alpha-AlF3 [R-3c], interstitial Mg by DFT-HSE06 (remark: the guest may have taken a host atom's site) → minimum Mg–F interatomic distance in charge state 0 1.87 angstrom